{"compound": "Ni(iPr-dad) adsorbed on Ni(111)", "system": "iPr-dad: 1,4-diisopropyl-1,4-diazabutadiene", "method": "r2SCAN+rVV10//rev-vdW-DF2", "remark": "the same calculation in rev-vdW-DF2 missed its lab check", "energy of formation from Ni(s), CH₄(g), NH₃(g) and H₂(g) [eV]": 7.21}
{"compound": "CH₃CH₂C on Ru(101̄1)", "method": "rev-vdW-DF2", "remark": "this method missed its lab check", "formation energy w.r.t. CH₄(g) + H₂(g) [eV]": 0.96}
{"compound": "Ta(NH₃)I₂_ad on N-term. ε-TaN(101̄1)", "method": "rev-vdW-DF2", "remark": "this method missed its lab check; some starts fell apart, so it may be short-lived", "energy of formation from Ta(s), HI(g), NH₃(g) and H₂(g) [eV]": -5.30}
{"compound": "N on O's site in amorphous InGaZnO4 of low density (4.75 g/cm³)", "system": "at an O site originally bonded to Ga at 1.84 Å, Ga at 2.02 Å, In at 2.25 Å, Zn at 2.35 Å, Fermi level at the conduction band minimum, against ½N2 and ½O2", "method": "DD-PBE0", "remark": "a learned potential made the glass; not checked against measurements, and a related check on crystals missed; one site in one model", "defect formation energy, q = +1 [eV]": 6.23, "defect formation energy, q = -1 [eV]": 3.19}
{"compound": "Cp adsorbed on Si-terminated NbSi2(10-12)", "method": "rev-vdW-DF2", "remark": "this method missed its lab check", "formation energy w.r.t. CH₄(g) + H₂(g) [eV]": 5.09}
{"compound": "CH₃C(O)NC on Rh(111)", "method": "r2SCAN+rVV10//rev-vdW-DF2", "remark": "the same calculation in rev-vdW-DF2 missed its lab check; the slab's lower magnetic state isn't used", "E_form using CH₄, NH₃, H₂O and H₂ gases as references [eV]": 3.62}
{"compound": "substitutional nitrogen impurity (N_O) in amorphous In-Ga-Zn-O of composition In:Ga:Zn = 10:1:1", "system": "at an O site originally bonded to In at 2.08 Å, Zn at 2.09 Å, In at 2.11 Å, In at 2.52 Å, Fermi level at the conduction band minimum, against ½N2 and ½O2", "method": "DD-PBE0", "remark": "a learned potential made the glass; not checked against measurements, and a related check on crystals missed; one site in one model; may include the glass's own relaxation", "defect formation energy, q = +1 [eV]": 5.37, "defect formation energy, q = -1 [eV]": 3.97}
{"compound": "self-trapped holes (a peroxide at charge +2) in amorphous In-Ga-Zn oxide (In:Ga:Zn = 4:1:1)", "system": "on atoms within a few Å of an O site at the top of the valence band, originally bonded to Zn at 1.92 Å, Zn at 1.92 Å, In at 2.04 Å, Fermi level at the conduction band minimum, against the perfect film", "method": "HSE06 (relaxed in HSE06)", "remark": "a learned potential made the glass; not checked against measurements, and a related check on crystals missed; one site in one model", "defect formation energy, q = +2 [eV]": 2.60}
{"compound": "near-interface V_N, Si₃N₄ on the polar faces of Al₀.₂₅Ga₀.₇₅N", "system": "4.0 Å into amorphous Si₃N₄ from interface 2 (N face, (0001̄), of Al₀.₂₅Ga₀.₇₅N), site bonded to 3 Si, EF at the Al₀.₂₅Ga₀.₇₅N VBM, relative to N₂ molecules", "method": "HSE06", "remark": "one site in one model; not converged with the cell's size; not checked against measurements", "formation energy (q = +3) [eV]": -5.08}
{"compound": "Ni/Si-terminated NiSi(111) with adsorbed CH₂CCC", "method": "rev-vdW-DF2", "remark": "this method missed its lab check", "formation energy w.r.t. CH₄(g) + H₂(g) [eV]": 4.95}
{"compound": "Al(N(CH3)3) adsorbed on Pt(111)", "method": "RPBE//rev-vdW-DF2", "remark": "the same calculation in rev-vdW-DF2 missed its lab check", "energy of formation from Al(s), CH₄(g), NH₃(g) and H₂(g) [eV]": 0.55}
{"compound": "substitutional fluorine impurity (F_O) in an amorphous oxide of In and Ga in the atomic ratio 2:1", "system": "at an O site with original bond lengths of 1.92 and 1.94 Å (Ga–O) and 2.06 Å (In–O), EF at the CBM, relative to ½F₂ and ½O₂", "method": "HSE06", "remark": "a learned potential made the glass; not checked against measurements; one site in one model", "defect formation energy, q = -1 [eV]": 0.75}
{"compound": "interstitial O near the interface of HfO2/SiO2 on Si(110)", "system": "0.7 Å into the amorphous SiO2 from interface 3, the second interface of SiO2 with HfO2, bonded to 1 Hf + 1 O at charge 0, bonded to 3 Hf at charge -2, Fermi level at the VBM of Si, against O2 molecules", "method": "r2SCAN", "remark": "one site in one model; a lower state of another sort isn't counted; not checked against measurements", "formation energy (q = 0) [eV]": 1.69, "formation energy (q = -1) [eV]": 0.11}
{"compound": "substitutional fluorine impurity (F_O) in an amorphous oxide of In and Zn in the atomic ratio 1:2", "system": "mean across 3 sites, defect anion's nearest neighbours 1 In and 2 Zn, Fermi level at Ec, referred to ½F₂ and ½O₂", "method": "HSE06", "remark": "a learned potential made the glass; not checked against measurements; some sites trap no further electrons", "defect formation energy, q = +1 [eV]": -1.29}
{"compound": "substitutional fluorine impurity (F_O) in an amorphous oxide of In and Zn in the atomic ratio 2:1", "system": "in place of an O atom that was bonded to Zn at 1.96 and 2.04 Å and In at 2.13 and 2.20 Å, Fermi level at the bottom of the conduction band, with 1/2 F₂ and 1/2 O₂ as references", "method": "DD-PBE0", "remark": "a learned potential made the glass; not checked against measurements; one site in one model", "defect formation energy, q = +1 [eV]": -0.96}
{"compound": "interstitial oxygen near the interface between amorphous HfO₂ and the underlying amorphous InGaZnO₄", "system": "0.5 Å into the amorphous HfO2 from interface 1, bonded to 1 Hf + 1 O + 1 Zn at charge 0, bonded to 1 Hf + 1 In + 1 Zn at charge -2, Fermi level at the VBM of amorphous InGaZnO4, against O2 molecules", "method": "HISS", "remark": "one site in one model; its depth differs with its charge; not checked against measurements", "formation energy (q = -1) [eV]": 3.46}
{"compound": "substitutional fluorine impurity (F_O) in amorphous In-Ga-Zn-O of composition In:Ga:Zn = 1:3:2", "system": "at an O site with original bond lengths of 1.82 and 1.88 Å (Ga–O) and 1.94 Å (Zn–O), EF at the CBM, relative to ½F₂ and ½O₂", "method": "HSE06 (relaxed in HSE06)", "remark": "a learned potential made the glass; not checked against measurements; one site in one model; the ion has left its site, so it's more like an interstitial near a neutral vacancy", "defect formation energy, q = -1 [eV]": 0.20}
{"compound": "Al(acac)I adsorbed on Al/Co-terminated CoAl(110)", "system": "acac: acetylacetonate", "method": "rev-vdW-DF2", "remark": "this method missed its lab check; a pose with a barely broken bond is lower; some starts fell apart, so it may be short-lived", "E_f [Al(s)/CH₄(g)/H₂O(g)/HI(g)/H₂(g) references] [eV]": 0.27}
{"compound": "substitutional nitrogen impurity (N_O) in amorphous In-Ga-Zn-O of composition In:Ga:Zn = 2:1:2", "system": "in place of O that had bonds to Zn (1.88 Å), Ga (2.07 Å) and In (2.16 and 2.34 Å), n-type limit (EF at CBM), ½N₂ and ½O₂ reservoirs", "method": "DD-PBE0", "remark": "a learned potential made the glass; not checked against measurements, and a related check on crystals missed; a single hole may be bound too weakly; one site in one model", "defect formation energy, q = 0 [eV]": 4.73}
{"compound": "N/Ti-terminated TiN(100) with adsorbed CH₂CCH", "method": "rev-vdW-DF2", "remark": "this method missed its lab check", "formation energy w.r.t. CH₄(g) + H₂(g) [eV]": 4.12}
{"compound": "CH2C(O)CHNCHO adsorbed on Cu(111)", "method": "optB88-vdW//rev-vdW-DF2", "remark": "the same calculation in rev-vdW-DF2 missed its lab check", "E_form using CH₄, H₂O, NH₃ and H₂ gases as references [eV]": 5.91}
{"compound": "substitutional fluorine impurity (F_O) in amorphous In-Ga-Zn-O of composition In:Ga:Zn = 3:2:1", "system": "in place of an O atom that was bonded to Ga at 1.85 and 1.97 Å and In at 2.25 and 2.63 Å, Fermi level at the bottom of the conduction band, with 1/2 F₂ and 1/2 O₂ as references", "method": "HSE06 (relaxed in HSE06)", "remark": "a learned potential made the glass; not checked against measurements; one site in one model", "defect formation energy, q = -1 [eV]": 0.70}
{"compound": "surface-bound CH₂CHCHC on (101̄1)-oriented hexagonal MoSi₂ with silicon termination", "method": "rev-vdW-DF2", "remark": "this method missed its lab check", "formation energy w.r.t. CH₄(g) + H₂(g) [eV]": 4.10}
{"compound": "CHNH₂ on Ir(111)", "method": "RPBE//rev-vdW-DF2", "remark": "the same calculation in rev-vdW-DF2 missed its lab check", "formation energy relative to CH₄(g), NH₃(g) and H₂(g) [eV]": 1.15}